formula, space group, functional, mixing energy relative to In2GaAs2Sb and In2GaP2Sb in the Cm structure [meV/atom]
AsGaIn2PSb, P1, r2SCAN+D3(BJ), -4.176